DFT results

compound & space group & case & method & remark & result \\
\hline
HfSe5 & Cmcm & - & r²SCAN+D3(BJ) & - & calculated E_LUMO − E_HOMO 0.000 eV \\
rhombohedral Al4C3 & R-3m & Cr substituting for Al (4-fold site), 1 in 36 & AM05 & - & calculated E_LUMO − E_HOMO 0.000 eV \\
Ga2AsSb & Pmn21 & Zn atom occupying a Ga lattice site (site 3 of 4), 1/16 substitution & GGA-PBEsol & - & calculated E_LUMO − E_HOMO 0.000 eV \\
InGaZnO4 (IGZO) & R3m & Ir atom occupying an In lattice site, 1/7 substitution & HSE06 & - & calculated E_LUMO − E_HOMO 1.679 eV \\
Ti4InN3 & P63/mmc & P atom occupying a N lattice site (site 2 of 2), dopant: P, 16.7% & HSE06 & - & calculated E_LUMO − E_HOMO 0.000 eV \\
BaCrS2 & P4/nmm & - & GGA-PBEsol & - & calculated E_LUMO − E_HOMO 0.092 eV \\
Ba2TiSnO6 & Fm-3m & vanadium atom occupying a Sn lattice site, 1/4 substitution & HSE06 & - & calculated E_LUMO − E_HOMO 2.764 eV; total spin moment m_s of the cell 1 μ_B; largest local magnetic moment (spin contribution) 0.948 μ_B \\
Mg2Cd2Se3Te & R3m & As substituting for Te, 1 in 4 & HSE06 & - & calculated E_LUMO − E_HOMO 0.000 eV \\
chalcopyrite ZnSnAs2 & I-42d & - & SCAN & - & calculated E_LUMO − E_HOMO 0.128 eV \\
In5P2As3 & F222 & Sn atom occupying an As lattice site (site 2 of 2), 1/9 substitution & vdW-DF2 & - & calculated E_LUMO − E_HOMO 0.000 eV \\
Ta2O5 (tantalum pentoxide) & Pmmn & As atom occupying an O lattice site (site 1 of 3), dopant: As, 10% & r²SCAN+D3(BJ)-ATM & doubtful: the moment doesn't fit the electron count, so bands are partly filled on this k-mesh & calculated E_LUMO − E_HOMO 0.000 eV \\
TiIrP & P31m & S substituting for P (9-fold site), 1 in 9 & HSE06 & - & calculated E_LUMO − E_HOMO 0.000 eV \\
FeSi-type cobalt monosilicide & - & Nb atom occupying a Si lattice site, 1/16 substitution & HSE06 & - & calculated E_LUMO − E_HOMO 0.000 eV \\
Cd5Zn3Se6Te2 & R3m & In atom occupying a Zn lattice site (site 1 of 3), 1/9 substitution & HSE06 & - & calculated E_LUMO − E_HOMO 0.000 eV \\
8H-silicon carbide & - & Mn atom occupying a Si lattice site (site 2 of 4), dopant: Mn, 12.5% & LDA (VWN) & doubtful: the moment doesn't fit the electron count, so bands are partly filled on this k-mesh & calculated E_LUMO − E_HOMO 0.000 eV \\
Ga5Al2P3Sb4 & Cm & - & HSE06 & - & calculated E_LUMO − E_HOMO 0.194 eV \\
Cu3AsS4 & Pmn21 & Mo substituting for As, 1 in 4 & HSE06 & doubtful: a missing or small moment may come from starting with too little spin, or none & calculated E_LUMO − E_HOMO 0.000 eV \\
beta-MoSi2 & P6222 & Ge substituting for Mo, 1 in 9 & HSE06 & - & calculated E_LUMO − E_HOMO 0.000 eV \\
In4Ga2AlAs7 & R3m & neutral antisite Al on the Ga sublattice (site 1 of 2), simulation box of 56 atoms & GGA-PBEsol & - & calculated E_LUMO − E_HOMO 0.000 eV \\
Ge2As2Te5 & P-3m1 & Lu atom occupying a Te lattice site (next to 3 As), dopant: Lu, 20% & MVS & - & calculated E_LUMO − E_HOMO 0.000 eV \\
monoclinic zinc diarsenide & - & - & LDA & - & calculated E_LUMO − E_HOMO 0.178 eV \\
InAl5As6 & R3 & neutral As vacancy (site 3 of 4), 24-atom cell & TPSSh & - & calculated E_LUMO − E_HOMO 0.000 eV; largest local magnetic moment (spin contribution) 0.083 μ_B \\
Pb7SnS8 & P4/mmm & P atom occupying a S lattice site (site 3 of 4), 1/16 substitution & HSE06 & - & calculated E_LUMO − E_HOMO 0.000 eV \\
InGa2N2As & P3m1 & - & N12-SX & - & calculated E_LUMO − E_HOMO 0.000 eV \\